We ran r2SCAN+D3(BJ)-ATM on the C$_\text{N}$ defect (site 5 of 7) in InGa$_{2}$Al$_{4}$N$_{7}$ (space group R3m) (substituted fraction x = 1/21) (remark: doubtful: the moment doesn't fit the electron count, so bands are partly filled on this k-mesh) and found that its calculated widest band gap in the vicinity of the Fermi level is 1.058 eV and its calculated electronic gap between occupied and empty levels is 0.000 eV.
When the neutral V$_\text{Ir}$ defect (next to 12 Ir) in RuIr$_{3}$ (space group P4/mmm) (supercell size: 32 atoms) is calculated with DFT (LDA), the DOS near E$_{F}$ (about ±0.4 eV) is 0.948 states/eV per atom.
When a neutral Al-on-Co antisite in CoAl3 (space group Cmcm) (24-atom cell, Al-rich) is calculated with DFT-HSE06 (remark: doubtful: it includes the strain energy of another functional's geometry), the defect formation enthalpy ΔH$_{f}$ is 1.04 eV.
When ordered Sr$_{1.5}$Ca$_{0.5}$Al$_{2}$O$_{5}$ (space group P1) is calculated with DFT-r2SCAN (remark: doubtful), the directionally averaged hole effective mass (harmonic mean) is 1.360 m₀.
When As substituting for S (next to 3 Cr and 1 In) in CuInCr4S8 (space group F-43m) (1 in 16) is calculated with MACE-MPA-0 (machine-learned potential), the ΔE$_{sub}$ is 1.53 eV.
When the Cu$_\text{Pd}$ defect (8-fold site) in MgY$_{2}$Pd$_{3}$Al$_{4}$ (space group P-4m2) (substituted fraction x = 1/12) is calculated with r2SCAN+SOC (remark: doubtful: it includes the strain energy of another functional's geometry), the ΔE$_{sub}$ is 1.46 eV.
When the (010) surface of TaNbNi2Al4 (space group Cm) (7.5 Å film) is calculated with r2SCAN+rVV10, the vacuum work function is 4.28 eV.
We ran PET-OMat-S (machine-learned potential) on the (11-20) surface of BaRhAg2In4 (space group R-3m) (4.6 Å film) and found that its surface energy σ is 0.56 J/m².
When ordered Mg$_{0.25}$Zn$_{0.75}$Se$_{0.25}$Te$_{0.75}$(010) (space group Cm) (d$_{slab}$ = 10.7 Å) is calculated with DFT-PBEsol, the calculated smallest valence-to-conduction band gap at the same k-point is 1.849 eV.
We ran v2-sregTM on ordered Ta$_{0.5}$Nb$_{1.5}$O$_{5}$ (space group P1) and found that its calculated widest band gap in the vicinity of the Fermi level is 2.518 eV and its calculated electronic gap between occupied and empty levels is 2.518 eV.
We ran DFT-r2SCAN on a (010) film of Ir2Pt (about 12 Å thick, with Co for the outermost Ir) and found that its DOS near E$_{F}$ (about ±0.2 eV) is 1.105 states/eV per atom, its spin polarization near the Fermi level is 0.22 % and its max. atomic spin moment m$_{s}$ is 2.199 μ_B.
We ran SevenNet-l3i5+D3(BJ) (machine-learned potential) on a freestanding sheet of SnAu$_{2}$F$_{8}$ (space group P-1) (2 ML) and found that its cleavage energy E$_{cl}$ is 0.24 J/m².
When Ru$_{2}$PtNiAl$_{4}$(110) (space group P4/mmm) (d$_{slab}$ = 10.6 Å) is calculated with rev-vdW-DF2 (remark: doubtful), the DOS near E$_{F}$ (about ±0.2 eV) is 0.473 states/eV per atom.
We ran HSE06+D3 on a freestanding sheet of SbGaTe$_{3}$ (space group P2$_{1}$/m) (2 ML) and found that its mean nearest-neighbour distance is 2.660 Å, its distance between the outermost atomic planes is 20.08 Å and its avg. interlayer spacing is 11.60 Å.
We ran GAM on MoReS$_{4}$ (space group C2/m) (remark: doubtful: it includes the strain energy of another functional's geometry) and found that its E$_{f}$ is -0.26 eV atom⁻¹.
When ordered Zr$_{0.5}$Ti$_{0.5}$Ge$_{0.5}$Si$_{1.5}$(100) (space group C2) (d$_{slab}$ = 6.5 Å) is calculated with DFT-r2SCAN, the calculated E$_{gap}$ is 0.00 eV.
We ran DFT-PBEsol on PbCdZn$_{2}$Se$_{4}$ (space group I-4) and found that its directionally averaged hole effective mass (harmonic mean) is 0.660 m₀, its polycrystalline shear modulus in the Voigt-Reuss-Hill approximation is 7.88 GPa, its Hill-averaged Young's modulus is 22.49 GPa, its elastic stiffness c11 is 67.51 GPa and its elastic stiffness c12 is 47.03 GPa.
We ran r2SCAN+SOC on the Re$_\text{Al}$ defect in α2-Ti$_{3}$Al (substituted fraction x = 1/6) and found that its ΔE$_{sub}$ is 1.47 eV.
We ran DFT-HSE06 on LiBi$_{3}$O$_{4}$At$_{2}$ (space group Amm2) and found that its E$_{f}$ is -1.23 eV atom⁻¹.
We ran DFT-HSE06 on a freestanding sheet of Pb$_{5}$S$_{2}$I$_{6}$ (space group C2/m) (1-layer slab) and found that its calculated E$_{gap}$ is 3.02 eV. In the lab, bulk Pb5S2I6 (C2/m) shows an optical gap of 2.0 eV (single crystal, 298 K, approximate value, reflectance).
When a freestanding sheet of Sb$_{2}$SSeI$_{2}$ (space group Pm) (1-layer slab) is calculated with HISS+SOC (remark: doubtful), the electron affinity χ is 4.57 eV.
When Sr$_{2}$MnTeO$_{6}$(100) (space group I4/m) (d$_{slab}$ = 5.6 Å) is calculated with DFT-PBEsol (remark: not the ground state), the E$_{vac}$ − E$_{VBM}$ is 4.82 eV.
We ran DFT-PBEsol on ordered PbS$_{0.75}$Se$_{0.25}$(010) (space group P2$_{1}$/m) (d$_{slab}$ = 6.3 Å) and found that its E$_{vac}$ − E$_{VBM}$ is 4.51 eV.
We ran DFT-HSE06 on the As$_\text{Te}$ defect in RbAuTe (space group P6$_{3}$/mmc) (substituted fraction x = 1/8) and found that its calculated electronic gap between occupied and empty levels is 0.000 eV.